Task: estimate the DFT (r2SCAN) result for the TaW$_{6}$ (001) surface (space group C2/m) (7.0-Å-thick slab).
Answer: electronic density of states near the Fermi level (within about 0.2 eV) 0.692 states/eV per atom

Q: What does DFT (PBE) give for SrNbO3 (space group R-3m)?
A: The calculated bandgap energy is 0.00 eV.

Q: What does DFT (r2SCAN) give for the TiHfCN (11$\bar{2}$0) surface (space group R3m) (7.8-Å-thick slab)?
A: The electronic density of states near the Fermi level (within about 0.2 eV) is 0.270 states/eV per atom.

Task: estimate the DFT (PBEsol) result for the neutral Mg vacancy in MgAl$_{3}$ (space group Cmmm) (32-atom simulation cell, Al-rich chemical potentials).
Answer: energy of formation 0.89 eV

Task: estimate the EAM (force field) result for FeCu3 (space group P4/mmm).
Answer: B$_{0}$ 133 GPa

Q: What does HSE06@PBE give for the neutral N vacancy (next to 1 Ge and 2 Hf) in Hf$_{3}$Ge$_{3}$N$_{8}$ (space group R3) (28 atoms/cell)?
A: The calculated width of the largest electronic gap close to E$_{F}$ is 1.477 eV, the calculated occupied-unoccupied gap is 0.695 eV, the total magnetization of the cell is 1 μ_B and the largest local spin magnetic moment μ$_{spin}$ is 0.201 μ_B.

Q: What does revPBE+D3(BJ) give for a 2D slab of MgPb$_{3}$I$_{8}$ (space group P2/m) (1 layer thick)?
A: The directional harmonic mean hole mass ⟨1/m$_{h}$*⟩⁻¹ is 2.180 m_0.

Q: What does rev-vdW-DF2 give for a sheet of GeBiSbTe4 (space group P21/m, monoclinic) (layer count 2)?
A: The cleavage energy is 0.31 J/m^2.

Task: estimate the DFT (PBE) result for the CdCrTe$_{2}$ (010) surface (space group R3m) (8.9-Å-thick slab).
Answer: total magnetic moment per atom 0.98 μ_B/atom

Task: estimate the DFT (PBE) result for the ScAlN$_{2}$ (10$\bar{1}$0) surface (space group R$\bar{3}$m) (5.3-Å-thick slab).
Answer: calculated smallest valence-to-conduction band gap at the same k-point 0.611 eV

Task: estimate the MACE-MPA-0 (machine-learned potential) result for the neutral Na vacancy in Na$_{2}$PtC$_{2}$ (space group P$\bar{3}$m1) (supercell size: 30 atoms, reference: pure elements).
Answer: energy of formation 1.49 eV

Task: estimate the MS2 result for a neutral S vacancy in Rb2Li2SeS (space group P21/m) (24-atom cell, from the pure elements) (remark: doubtful: it includes the strain energy of another functional's geometry).
Answer: energy of formation 4.72 eV

Task: estimate the DFT (PBE) result for the (111) surface of α′-Ag3In (space group Pm-3m) (4.8 Å film) (remark: doubtful).
Answer: electronic density of states near the Fermi level (within about 0.2 eV) 0.179 states/eV per atom

Q: What does vdW-DF-cx give for a Bi-on-Nb substitution (next to 2 S and 4 Se) in NbSSe (space group Pm) (12.5% Bi-doped)?
A: The electronic density of states near the Fermi level (within about 0.4 eV) is 0.510 states/eV per atom.

Task: estimate the DFT (PBEsol) result for a (110) slab of YCu (about 7 Å thick, with zirconium in place of the outermost yttrium).
Answer: electronic density of states near the Fermi level (within about 0.2 eV) 1.465 states/eV per atom and largest local spin magnetic moment μ$_{spin}$ 0.000 μ_B

Q: What does DFT (PBEsol) give for FeCoO$_{2}$ (space group P4/mmm) (remark: not the ground state; doubtful)?
A: The spin polarization around the Fermi energy is -74.38 %.

Q: What does DFT (PBEsol) give for Cd4SSeTe2 (space group Pmm2, No. 25)?
A: The lattice parameter a is 4.411 Å, the b lattice parameter is 8.831 Å, the c-axis lattice parameter is 6.197 Å, the calculated density is 5.612 g/cm^3, the average nearest-neighbor distance is 2.640 Å and the avg. distance from Cd to its 4 NNs is 2.699 Å.

Task: estimate the DFT (PBEsol) result for the (110) surface of chalcopyrite AgInS2 (space group I-42d) (6.2 Å film).
Answer: surface energy γ 0.42 J/m^2

Task: estimate the PET-OMAD-S (machine-learned potential) result for Ga2AlSb2As (space group Cm).
Answer: average volume per atom 26.6 Å³/atom

Task: estimate the PET-MAD-S 1.6 (machine-learned potential) result for Ta$_{4}$NbMoC$_{6}$ (space group Cm).
Answer: formation energy -0.60 eV per atom

Q: What does DFT (PBEsol) give for the CoCu (100) surface (space group C2/m) (10.1-Å-thick slab)?
A: The surface energy γ is 1.98 J/m^2.

Task: estimate the DFT (LDA) result for In substituting for Ge (site 2 of 2) in ScGe2SbTe5 (space group P3m1) (1 in 8).
Answer: calculated width of the largest electronic gap close to E$_{F}$ 0.364 eV and calculated occupied-unoccupied gap 0.000 eV

Q: What does DFT (PBEsol) give for Ni$_{2}$Au$_{3}$Al$_{3}$ (space group P4mm)?
A: The calculated bandgap energy is 0.00 eV.

Task: estimate the DFT (r2SCAN) result for the TaAl (11$\bar{2}$0) surface (space group R$\bar{3}$m) (8.8-Å-thick slab).
Answer: calculated bandgap energy 0.00 eV
In experiments on bulk TaAl (phase not stated), the band gap is 0 eV (metallic, no gap).

Q: What does PBE+D3 give for the (110) surface of zinc-blende SnC (space group F-43m) (7.1 Å film, hydrogen-capped)?
A: The ionization energy is 4.59 eV.

Task: estimate the PET-OMat-S (machine-learned potential) result for NaLiTaNbS$_{6}$ (space group R3).
Answer: average volume per atom 21.1 Å³/atom

Q: What does DFT (PBE) give for the Pb$_{4}$SnSe$_{5}$ (11$\bar{2}$0) surface (space group R$\bar{3}$m) (6.4-Å-thick slab) (remark: doubtful: it includes the strain energy of another functional's geometry)?
A: The surface energy γ is 0.48 J/m^2.

Q: What does DFT (PBEsol) give for a Sr-on-Y substitution in YCoGa$_{5}$ (space group P4/mmm) (substituted fraction x = 1/4)?
A: The electronic density of states near the Fermi level (within about 0.4 eV) is 0.345 states/eV per atom.

Q: What does DFT (PBEsol) give for the (11-20) surface of CuPt-ordered Ga2AsSb (space group R3m) (4.2 Å film)?
A: The ionization energy is 5.06 eV.

Task: estimate the DFT (PBE) result for the LaAuAl$_{3}$ (100) surface (space group I4mm) (4.4-Å-thick slab).
Answer: work function 4.10 eV

Q: What does HSE06@PBE give for a sheet of W2MoS5Se (remark: doubtful)?
A: The EA is 3.75 eV.

Task: estimate the MACE-MPA-0+D3(BJ) (machine-learned potential) result for a 2D slab of GeSSe (space group P3m1) (3L).
Answer: cleavage energy 0.49 J/m^2